Computed values

We ran HSE06 on non-crystalline Al2O3–La2O3–Ta2O5–SiO2 (30.7 mol% Al2O3, 27.2 mol% La2O3, 17.5 mol% Ta2O5, 24.6 mol% SiO2) (remark: a learned potential made the glass) and found that its calculated gap with tail states is 5.34 eV.
We ran r2SCAN+rVV10 on amorphous Hf50Ti38Zr12 oxide (remark: a learned potential made the glass) and found that its density is 7.040 g/cm³, its Young's modulus is 137 GPa, its mean coordination of the cations is 6.24, its mean bond length is 2.058 Å and its formation energy is -3.55 eV/atom.
When non-crystalline Se44.5Ge31.5As24 is calculated with a learned potential, the density is 4.455 g/cm³, the number density is 35.30 atoms/nm³ and the mean coordination is 2.893.
When non-crystalline SiO0.71N0.86 is calculated with r2SCAN+rVV10 (remark: a learned potential made the glass), the density is 2.822 g/cm³, the Young's modulus is 177 GPa, the mean coordination of the cations is 3.99, the mean bond length is 1.699 Å and the formation energy is -1.79 eV/atom.